Computed values

## SiOCH model surface of methylated a-SiO2 (2.8 Si-CH3/nm², 1.4 OH/nm²), reaction O-H* + Ru(tmm)(CO)3 → O-Ru(CO)3(tmm·H)* (Ru(tmm)(CO)3 = tricarbonyl(trimethylenemethane)ruthenium) at a full inhibitor layer of HCOOH (bound by HCOOH + OH* → CHO2* + H2O; 1.4 per nm²), less one molecule per cell,, 1.45 nm² supercell, gas pressure 10 Pa
transition-state theory on optB88-vdW//r2SCAN+rVV10 results
remark: not checked against measurements; one patch of a glass that a learned potential made; the product can fall back, so it assumes a further step that takes 1 s; the slab may have a lower form; with estimated vibrations
log10 of the net rate per site in s⁻¹ at 150 °C, for this reaction in the absence of competing ones: -25.7
log10 of the net rate per site in s⁻¹ at 250 °C, for this reaction in the absence of competing ones: -23.5
log10 of the net rate per site in s⁻¹ at 350 °C, for this reaction in the absence of competing ones: -21.9

## GaEt3 adsorbed on bare Mo(110), associative (non-dissociative) adsorption at 0.89 nm⁻²
r2SCAN+rVV10 results
remark: at best metastable, as a reacted form is lower in r2SCAN+rVV10
q_ads (Bader, net): -0.58 e
ΔΦ: -0.86 eV

## reaction Ir(MeCp)(chd)* → Ir(chd)* + (MeCp)* on Ir(111) precovered with 1.2 (MeCp) per nm², 1.61 nm² cell, chd: 1,3-cyclohexadiene
harmonic transition-state theory on r2SCAN+rVV10//rev-vdW-DF2 results
remark: the same calculation in rev-vdW-DF2 missed its lab check on clean surfaces' barriers; the path may rise further; any barrier to entering the layer is left out; only an estimate, as no saddle converged; may be too fast, as any rise to the separated fragments isn't counted
log10(sr) at 300 °C, with sr the reactive sticking coefficient without blocking by the layer: -3.3

## gas-phase reaction Al(dmap)I2 → AlI2 + dmap, dmap: 1-dimethylamino-2-propoxide
ωB97M-V//PBE0-D3(BJ) results
remark: not checked against measurements
ΔHr(T = 298 K): 586.8 kJ/mol

## the gas-phase oxidative addition RhCl(CO)2 + H2O → RhH(OH)Cl(CO)2
ωB97M-V//ωB97X-D3(BJ) results
remark: this method missed its lab check on transition metals' reaction enthalpies
ΔHr(T = 298 K): 32.8 kJ/mol
free enthalpy of reaction ΔrG at 100 °C and 1 bar: 88.8 kJ/mol
free enthalpy of reaction ΔrG at 200 °C and 1 bar: 103.7 kJ/mol
free enthalpy of reaction ΔrG at 300 °C and 1 bar: 118.5 kJ/mol
free enthalpy of reaction ΔrG at 400 °C and 1 bar: 133.0 kJ/mol

## V-for-Ta substitution in amorphous Ru50Ta50, averaged over sites
RPBE on r2SCAN geometries results
remark: the same calculation in r2SCAN missed its lab check; a learned potential made the glass; only 1 site gave a value; sites were chosen for an easy hop of the host's atom
vacancy-hop activation energy relative to Ta self-diffusion (migration barrier difference minus binding energy): -0.42 eV

## gaseous Zr(NH2)2(NMe2)⁻, singlet, anion of: diamido(dimethylamido)zirconium
ωB97M-V//ωB97X-D3(BJ) results
singlet–triplet electronic energy gap (ET − ES): 0.56 eV

## Si(100)-(2×1) with mixed OH/H termination, one OH and one H on every dimer, all OH on a common side of the row, etch step (*Si)2(*SiH)Si(OH) + HF(g) + H2O(g) → (*Si)(*SiH)SiF(OH) + *SiH + H2O(g) (HF breaking the Si-Si back bond, with H2O as the proton's relay), surface area of 1.18 nm² per cell
HSE06-D3(BJ)//r2SCAN+rVV10 results
remark: not checked against measurements
total adsorption energy of both molecules before reaction, negative if bound: -1.37 eV
reaction energy from the separated reactants to the separated products: -0.75 eV
ΔE_rxn (separated reactants → adsorbed products, before desorption): -1.27 eV
product desorption energy: 0.51 eV

## gas-phase WF(NH2) fragmenting into W(NH2) and atomic fluorine
PBE0-D3(BJ)//ωB97X-D3(BJ) results
remark: not checked against measurements; a ground state's spin is unsure
bond dissociation energy at 0 K: 5.96 eV

## PtAg3 (space group Pm-3m)
HSE06 results
remark: not checked against measurements
ρ₀ × λ, isotropic constant electron mean free path: 10.6 ×10⁻¹⁶ Ω m²

## amorphous InGaZnO4 of low density (5.24 g/cm³), O atom (bonded to 1 In, 2 Ga and 1 Zn at 1.89 to 2.31 Å), defect-free, quenched sample 5
LAK on r2SCAN geometries results
remark: such values missed their lab check; a learned potential made the glass
¹⁷O NMR quadrupolar coupling parameter C_Q: 2.57 MHz

## cyclo[C(CH(CH3)2)CHCHC(CH3)(O)CHCH](ads) + O(ads) → cyclo[C(CH(CH3)2)CHCC(CH3)(O)CHCH](ads) + OH(ads) on Ru(10-15)
optB88-vdW//rev-vdW-DF2 results
remark: the same calculation in rev-vdW-DF2 missed its lab check; a much lower path may exist
transition-state energy relative to the separately adsorbed reactants: 1.84 eV

## electron-induced heterolytic cleavage RuHF2 → RuHF⁺ + F⁻ in the gas phase
r2SCAN-D4//ωB97X-D3(BJ) results
remark: not checked against measurements
thermodynamic threshold (T = 0 K): 10.59 eV

## F interstitial in an amorphous Ga-Zn mixed oxide (Ga:Zn = 1:5 by moles of metal), site where it relaxes to a fluoride ion in the -1 charge state, d(F–Zn) = 2.02, 2.04, 2.37 Å, EF = EC, μ_F = ½E(F2)
HSE06 (relaxed in HSE06) results
remark: a learned potential made the glass; not checked against measurements; one site in one model; includes a lasting rearrangement of the glass
energy required to form the defect in charge state -1: -3.43 eV

## Al2SiO5 with an amorphous structure, reaction Al-O + H2O → Al-OH + H-O of one molecule with one Al-O bond, one representative bond, d(Al–O) = 1.81 Å, forming ∠Al–O–Al = 110° and 115°, attacked Al bound to 4 O, leaving O to 3 Al
transition-state theory on r2SCAN+rVV10 results
remark: not checked against measurements; a learned potential made the glass; other bonds change too; may be several orders of magnitude too high; the search is unsure in glasses with a metal; the attacked bond doesn't fully break; no tunnelling or back reaction
log10 of the reaction rate per bond in s⁻¹ at 25 °C, in equilibrium with the gas at 1 bar: -22.9

## amorphous HfO2 with 6.7 OH per nm², reaction O-H* + Hf(NMe2)4 → O-Hf(NMe2)3* + HNMe2 (Hf(NMe2)4 = tetrakis(dimethylamido)hafnium) at a full inhibitor layer of methoxytrimethylsilane (bound by SiMe3(OMe) + H* → SiC3H9* + CH4O; 2.5 per nm²), less one molecule per cell,, 1.19 nm² cell, gas at 10 Pa
transition-state theory on ωB97M-V//r2SCAN+rVV10 results
remark: not checked against measurements; from a constrained structure, not a true saddle; one patch of a glass that a learned potential made; with estimated vibrations
lg(k/s⁻¹) for the reaction starting from the adsorbed state, 250 °C: 12.2
log10 of the rate constant of the reverse reaction in s⁻¹ at 250 °C: 9.6
log10 of the reaction probability at 250 °C: 0.0

## Al DB with three N back bonds near the Si3N4/Al0.25Ga0.75N interfaces on the polar faces, depth 0.7 Å in Al0.25Ga0.75N from interface 1 between metal-polar (0001) Al0.25Ga0.75N and Si3N4
TASK results
remark: one site in one model; the same calculation in HSE06 failed its lab check on Si and SiC
+1/0 CTL relative to the Al0.25Ga0.75N VBM: 2.88 eV

## Si–O bond cleavage in Si(OSiH3)3-OH (SiO2 cluster model) by HO2⁻ in aqueous solution with the anion's O–O bond left intact, microsolvated by 3 extra waters, 1 mol/L etchant, associative route
LC-ωPBE-D3(BJ)/SMD//B3LYP-D4 results
remark: this method missed its lab check
free energy of the pre-reaction complex with respect to the isolated reactants at 25 °C: -16.0 kJ/mol
ΔG of TS1 for Si-O bond formation at 25 °C with respect to the separate reactants: 29.8 kJ/mol
relative Gibbs energy of the intermediate adduct (25 °C, separated reactants taken as zero): 7.4 kJ/mol
ΔG_TS2 (Si-O breaking + H transfer, T = 25 °C, relative to the free reactants): 61.0 kJ/mol
Gibbs energy ΔG of the post-reactive complex relative to the reactants at infinite separation (25 °C): 5.7 kJ/mol

## intermediate in the gas-phase ligand metathesis WF6 + BCl3 → WClF5 + BCl2F, 2S+1 = 1, both reactant-side and product-side bonds present
ωB97X-D3(BJ) results
ΔS with respect to the free reactants at 298 K and 1 bar: -150.6 J/(mol K)
Hirshfeld charge of the first reactant fragment: 0.10 e

## C2H4 adsorbed on Co/Si-terminated CoSi(100)
detailed balance with unit sticking on r2SCAN+rVV10//rev-vdW-DF2 results
remark: the same calculation in rev-vdW-DF2 missed its lab check on binding energies; the slab's lower magnetic state isn't used
base-10 logarithm of the desorption rate constant in s⁻¹ at 200 °C: 1.4
base-10 logarithm of the desorption rate constant in s⁻¹ at 300 °C: 3.9
base-10 logarithm of the desorption rate constant in s⁻¹ at 400 °C: 5.7

## Si3N4 (amorphous, surface NH2: 4.3 nm⁻², surface NH: 4.3 nm⁻²), etch step (*N)2SiF2 + HF(g) → (*N)SiF3 + *NH (HF breaking the Si-N back bond, with a neighbouring group of the surface as the proton's relay; once the site has reacted with 1 HF; the site also has a dative bond to *NH), at the Si that starts bonded to F at 1.64, F at 1.68, N at 1.86, N at 1.96 and N at 1.97 Å, whose 1.86 Å bond breaks, 1.16 nm² cell
RPBE//r2SCAN+rVV10 results
remark: not checked against measurements; one patch of a glass that a learned potential made; one site of one small amorphous model; the surface is metastable, as it has a lower form
binding energy of the reactant to the surface (negative if bound): -0.49 eV
energy of reaction from isolated reactants to product at the most favorable site sampled: -3.73 eV

## the aqueous equilibrium [Co(NH3)3(H2O)3]²⁺ + NH3 ⇌ [Co(NH3)4(H2O)2]²⁺ + H2O
ωB97M-V/SMD//B3LYP-D4 with 12 explicit outer waters results
remark: this method missed its lab check; the method's mean absolute error on like measurements is 1.8 log units
log10 of the stability constant at 25 °C: 2.5
ΔrG° at 25 °C: -14.3 kJ/mol

## baddeleyite (zirconium oxide), Ga dopant on a Zr site, charge -1, atom: Zr with 7 O at 2.06 to 2.30 Å, 3.5 Å from the defect
PBEsol ΔSCF on r2SCAN geometries results
remark: such values missed their lab check, which had only other elements
ΔEB(Zr 3d) relative to the perfect crystal: -0.35 eV

## gaseous GaMe2(iPr), name: isopropyldimethylgallium
ωB97X-D3(BJ) results
shortest Ga–C bond length (central atom to ligand): 1.973 Å
max. central atom-ligand distance d(Ga-C): 1.985 Å
smallest C–Ga–C bond angle: 119 °
maximum C–Ga–C valence angle: 122 °